First-principles data

orthorhombic Sr2Pb2Ti3O10 (No. 42) by r2SCAN+rVV10 → density 6.80 g/cm³, energy above competing phases 31 meV/atom, cohesive energy 6.10 eV/atom
SmRh2B2C (I4/mmm) by DFT (r2SCAN) → density 8.65 g/cm³, energy above competing phases -18 meV/atom, states at Fermi level 0.33 per eV per atom
triclinic Re6Te3Se8 (No. 1) by r2SCAN+rVV10 → density 8.38 g/cm³, energy above competing phases 27 meV/atom, cohesive energy 4.88 eV/atom
tetragonal SrN2 (No. 139) by BEEF-vdW → density 4.07 g/cm³, states at Fermi level 0.53 per eV per atom
tetragonal Th3GeS2 (No. 139) by DFT (PBE) → density 9.21 g/cm³, energy above competing phases 23 meV/atom, cohesive energy 6.27 eV/atom, states at Fermi level 0.66 per eV per atom
orthorhombic Li2GeO3 (No. 36) by DFT (r2SCAN) → density 3.53 g/cm³, energy above competing phases 5 meV/atom, cohesive energy 4.72 eV/atom [experimental value: density 3.5 g/cm³ (single crystal, 293 K, ultrasonic velocity)]
Mg2RhAu (P4/mmm) by DFT (LDA) → density 9.54 g/cm³, states at Fermi level 0.26 per eV per atom
1T-SiTe2 (P-3m1) by r2SCAN+rVV10 → density 5.62 g/cm³, energy above competing phases 122 meV/atom, cohesive energy 3.24 eV/atom, states at Fermi level 0.49 per eV per atom [experimental value: SiTe2 (CdI2 type, P-3m1): density 4.39 g/cm³ (pycnometry)]
orthorhombic LiZnInO3 (No. 44) by DFT (r2SCAN) → density 6.28 g/cm³, energy above competing phases 42 meV/atom, cohesive energy 4.13 eV/atom
trigonal InSnF3 (No. 147) by optB86b-vdW → density 4.60 g/cm³, energy above competing phases 61 meV/atom
RuSi4P4 (P1) by r2SCAN+rVV10 → density 3.72 g/cm³, energy above competing phases -85 meV/atom, cohesive energy 4.88 eV/atom
NiPtAs (P4/nmm) by DFT (r2SCAN) → density 12.79 g/cm³, cohesive energy 4.56 eV/atom, states at Fermi level 0.791 per eV per atom
monoclinic CaGaAlO4 (No. 11) by DFT (r2SCAN) → density 4.23 g/cm³, energy above competing phases 27 meV/atom, cohesive energy 5.70 eV/atom
cubic RaPd2 (No. 227) by DFT (PBE) → density 10.52 g/cm³, cohesive energy 3.39 eV/atom, states at Fermi level 0.27 per eV per atom
monoclinic LiGaSi2N4 (No. 6) by DFT (r2SCAN) → density 3.96 g/cm³, energy above competing phases 116 meV/atom, cohesive energy 5.15 eV/atom
Tl2CuAlCl6 (R3) by r2SCAN+rVV10 → density 4.98 g/cm³, cohesive energy 3.41 eV/atom